HSE06 hybrid DFT gives Sr₄ThO₂(O₂)₄ (I4/m, no. 87) a calculated lowest direct bandgap of 3.08 eV and a calculated Eg (with SOC) of 3.06 eV. r2SCAN meta-GGA gives Nb₂₀C₁₅O₄ (P2/m, no. 10) a crystal density of 7.36 g cm⁻³, an energy relative to competing phases of 111 meV/atom, a cohesive energy of 7.43 eV/atom and a density of states at the Fermi level of 0.30 per eV per atom. HSE06 hybrid DFT gives La₁₂Cu₁₁MnO₃₆ (P1̄, no. 2) a crystal density of 7.23 g cm⁻³ and an energy relative to competing phases of 72 meV/atom. r²SCAN+rVV10 gives Na₂SbOF₅ (Pca2₁, no. 29) a crystal density of 3.78 g cm⁻³ and a cohesive energy of 3.98 eV/atom. r2SCAN meta-GGA predicts that the (001) surface of CsSc3Pt2Sn (I4/mmm) has a surface energy of 0.06 J/m^2. r²SCANh predicts that SnGe₂O₆ (C2/c, no. 15) has a calculated lowest direct bandgap of 4.21 eV, a calculated Eg (with SOC) of 4.11 eV, a crystal density of 5.03 g cm⁻³ and an energy relative to competing phases of 77 meV/atom. TASK predicts that LaAcCoAlO₆ (P4/nmm, no. 129) has a calculated energy band gap of 1.54 eV. r2SCAN meta-GGA predicts that the (100) face of CoOsSiP₇ (Pc, no. 7) (no spin) (remark: may be polar) has a surface energy of 1.36 J/m^2. DFT (PBEsol) gives BaYGaTaN₃ (P2₁/m, no. 11) a total magnetic moment per atom of 0.00 μ_B/atom. HSEsol predicts that Cs14Ag7Bi6AuCl42 (P-1) has a calculated energy band gap of 1.06 eV. r²SCAN+rVV10 predicts that Hg₃Zn₃Se₄S₂ (I4̄2d, no. 122) has a formation energy per atom of -0.54 eV/atom. r2SCAN meta-GGA gives ZnTaReON₃ (P4̄m2, no. 115) (remark: without spin-orbit coupling) a calculated energy band gap of 0.18 eV. r²SCAN+rVV10 predicts that Li₆Mo₂Te₃Se₄ (P312, no. 149) has a weighted surface energy γ̄ (Wulff shape) of 0.31 J/m^2, a Wulff area fraction of the main facet family of 74 % and an elongation of the Wulff polyhedron of 1. r2SCAN meta-GGA gives the (0001) face of Li₁₀Zn₈N₉ (P31m, no. 157) a surface energy of 0.77 J/m^2. r2SCAN meta-GGA gives SiB₁₄₄O₂₃ (P3m1, no. 156) (no spin) a formation energy per atom of -0.70 eV/atom. r2SCAN meta-GGA predicts that MnV₂Se₃ (P6₃/mmc, no. 194) has a calculated energy band gap of 1.35 eV.